Simulation summary

According to SevenNet-0+D3(BJ) (machine-learned potential), Al2InP3 (Imm2, orthorhombic) (on the lattice of InAl2As3) has a compression modulus of 44 GPa.